DFT results

We ran r2SCAN on CsGeBiBr6 in P312 and found that its shear modulus (Hill average) is 3.61 GPa, its Young's modulus (Hill average) is 9.80 GPa, its elastic constant C11 is 20.57 GPa, its elastic constant C12 is 12.43 GPa and its elastic constant C13 is 8.99 GPa. We ran PET-OMat-S (machine-learned potential) on Sn3Ge2Si7 in Cm and found that its shear modulus (Hill average) is 37.75 GPa, its Young's modulus (Hill average) is 94.47 GPa, its Poisson's ratio (Hill average) is 0.251, its Vickers hardness (empirical estimate) is 5.700 GPa, its longitudinal speed of sound in a polycrystal is 5.342 km/s and its transverse speed of sound in a polycrystal is 3.079 km/s. We ran MACE-MPA-0 (machine-learned potential) on Zr3Ta3In2 in I4mm and found that its shear modulus (Hill average) is 42.11 GPa, its Young's modulus (Hill average) is 111.9 GPa, its elastic constant C11 is 182.6 GPa, its elastic constant C12 is 66.77 GPa, its elastic constant C13 is 87.05 GPa and its elastic constant C33 is 135.0 GPa. We ran rev-vdW-DF2 on GeAs4S7 in P-3m1 and found that its shear modulus (Hill average) is 29.69 GPa, its Young's modulus (Hill average) is 72.59 GPa, its elastic constant C11 is 123.2 GPa, its elastic constant C12 is 33.14 GPa and its elastic constant C13 is 20.77 GPa. When B20 RuGe in P213 is calculated with PBEsol, the shear modulus (Hill average) is 87.07 GPa, the Young's modulus (Hill average) is 227.7 GPa, the elastic constant C11 is 269.6 GPa, the elastic constant C12 is 161.3 GPa, the elastic constant C44 is 119.7 GPa and the Poisson's ratio (Hill average) is 0.308. We ran PET-OMat-S (machine-learned potential) on Ge4S3Te in C2/m and found that its shear modulus (Hill average) is 28.04 GPa, its Young's modulus (Hill average) is 71.54 GPa, its Poisson's ratio (Hill average) is 0.275, its longitudinal speed of sound in a polycrystal is 4.307 km/s, its transverse speed of sound in a polycrystal is 2.398 km/s and its elastic Debye temperature is 284.2 K. When Fe2SnSi in P4/mmm (on the lattice of Fe2GaSi) is calculated with MACE-MPA-0 (machine-learned potential), the shear modulus (Hill average) is 163.4 GPa, the Young's modulus (Hill average) is 425.7 GPa, the elastic constant C11 is 564.9 GPa, the elastic constant C12 is 259.2 GPa, the elastic constant C13 is 271.3 GPa and the elastic constant C33 is 501.8 GPa. When LaAlH6 in R-3m is calculated with PET-OMat-S (machine-learned potential), the shear modulus (Hill average) is 26.72 GPa, the Young's modulus (Hill average) is 70.83 GPa, the elastic constant C11 is 156.7 GPa, the elastic constant C12 is 36.68 GPa, the elastic constant C13 is 33.59 GPa and the elastic constant C33 is 100.8 GPa. When Na4Y2ScInTe8 in C2/m is calculated with MACE-MPA-0 (machine-learned potential), the shear modulus (Hill average) is 15.44 GPa, the Young's modulus (Hill average) is 38.66 GPa, the Poisson's ratio (Hill average) is 0.252, the longitudinal speed of sound in a polycrystal is 3.117 km/s, the transverse speed of sound in a polycrystal is 1.795 km/s and the elastic Debye temperature is 188.1 K. We ran MACE-MPA-0 (machine-learned potential) on TiCo5 in Cm and found that its shear modulus (Hill average) is 62.18 GPa, its Young's modulus (Hill average) is 167.3 GPa, its Poisson's ratio (Hill average) is 0.346, its longitudinal speed of sound in a polycrystal is 5.676 km/s, its transverse speed of sound in a polycrystal is 2.757 km/s and its elastic Debye temperature is 407.6 K. We ran SevenNet-l3i5 (machine-learned potential) on Ca3Ga3Si2SbO14 in P321 and found that its shear modulus (Hill average) is 26.01 GPa, its Young's modulus (Hill average) is 71.87 GPa, its elastic constant C11 is 139.4 GPa, its elastic constant C12 is 74.43 GPa, its elastic constant C13 is 73.09 GPa and its elastic constant C33 is 205.3 GPa. We ran MACE-MPA-0 (machine-learned potential) on Ba2PdS in R-3m (on the lattice of Ba2PdSe) and found that its shear modulus (Hill average) is 15.09 GPa, its Young's modulus (Hill average) is 38.16 GPa, its elastic constant C11 is 48.56 GPa, its elastic constant C12 is 17.18 GPa, its elastic constant C13 is 16.77 GPa and its elastic constant C33 is 44.37 GPa. When Mg2SnCdTe4 in C2/m is calculated with r2SCAN, the shear modulus (Hill average) is 27.42 GPa, the Young's modulus (Hill average) is 69.43 GPa, the Poisson's ratio (Hill average) is 0.266, the longitudinal speed of sound in a polycrystal is 3.855 km/s, the transverse speed of sound in a polycrystal is 2.177 km/s and the elastic Debye temperature is 236.4 K. When Hg3Zn2Te5 in R3m is calculated with Stillinger-Weber (force field), the shear modulus (Hill average) is 16.75 GPa, the Young's modulus (Hill average) is 44.94 GPa, the elastic constant C11 is 75.62 GPa, the elastic constant C12 is 37.33 GPa, the elastic constant C13 is 32.56 GPa and the elastic constant C33 is 69.60 GPa. We ran PBEsol on Ag2AlGaSSe3 in P1 and found that its shear modulus (Hill average) is 17.47 GPa, its Young's modulus (Hill average) is 46.85 GPa, its Poisson's ratio (Hill average) is 0.341, its longitudinal speed of sound in a polycrystal is 3.728 km/s and its transverse speed of sound in a polycrystal is 1.833 km/s. We ran MACE-MPA-0 (machine-learned potential) on Sc6Zn7 in R-3m and found that its shear modulus (Hill average) is 31.30 GPa, its Young's modulus (Hill average) is 81.01 GPa, its elastic constant C11 is 103.8 GPa, its elastic constant C12 is 42.55 GPa, its elastic constant C13 is 45.62 GPa and its elastic constant C33 is 116.3 GPa. We ran SevenNet-0 (machine-learned potential) on NbFe2Si in Fm-3m and found that its shear modulus (Hill average) is 51.74 GPa, its Young's modulus (Hill average) is 146.0 GPa, its elastic constant C11 is 324.2 GPa, its elastic constant C12 is 246.6 GPa, its elastic constant C44 is 62.72 GPa and its Poisson's ratio (Hill average) is 0.411. We ran rev-vdW-DF2 on TlOBr in Pmmn and found that its shear modulus (Hill average) is 13.95 GPa, its Young's modulus (Hill average) is 36.02 GPa and its Poisson's ratio (Hill average) is 0.291. When ScPdGa in P63/mmc is calculated with SevenNet-l3i5 (machine-learned potential), the shear modulus (Hill average) is 20.37 GPa, the Young's modulus (Hill average) is 57.56 GPa, the energy relative to the Pnma structure is 16.30 meV/atom, the Poisson's ratio (Hill average) is 0.413, the longitudinal speed of sound in a polycrystal is 4.432 km/s and the transverse speed of sound in a polycrystal is 1.706 km/s. We ran PBEsol on GaAlPSb in P3m1 and found that its shear modulus (Hill average) is 32.44 GPa, its Young's modulus (Hill average) is 82.93 GPa, its elastic constant C11 is 103.9 GPa, its elastic constant C12 is 43.15 GPa, its elastic constant C13 is 31.55 GPa and its elastic constant C33 is 143.1 GPa. We ran PET-MAD-S 1.6 (machine-learned potential) on Zr6CO2 in P-31m and found that its shear modulus (Hill average) is 65.33 GPa, its Young's modulus (Hill average) is 169.7 GPa, its elastic constant C11 is 231.8 GPa, its elastic constant C12 is 100.8 GPa, its elastic constant C13 is 88.09 GPa and its elastic constant C33 is 245.8 GPa. When CsMg3ZnPAs2 in Pmm2 is calculated with MACE-MPA-0+D3(BJ) (machine-learned potential), the shear modulus (Hill average) is 19.60 GPa, the Young's modulus (Hill average) is 48.09 GPa, the Poisson's ratio (Hill average) is 0.227, the longitudinal speed of sound in a polycrystal is 3.771 km/s, the transverse speed of sound in a polycrystal is 2.241 km/s and the elastic Debye temperature is 255.9 K. We ran PBEsol on Mg6SnSSe6 in R3m and found that its shear modulus (Hill average) is 40.07 GPa, its Young's modulus (Hill average) is 99.63 GPa, its elastic constant C11 is 112.9 GPa, its elastic constant C12 is 37.54 GPa and its elastic constant C13 is 40.71 GPa. When Y4RuNi3 in I4/mmm (I4/mmm order with 50% unlike pairs) is calculated with SevenNet-l3i5 (machine-learned potential), the shear modulus (Hill average) is 24.00 GPa, the Young's modulus (Hill average) is 65.92 GPa, the highest zone-centre vibration of the computed cell is 197.6 cm⁻¹, the energy relative to the P4/mmm order is 2.960 meV/atom, the Poisson's ratio (Hill average) is 0.373 and the longitudinal speed of sound in a polycrystal is 4.220 km/s.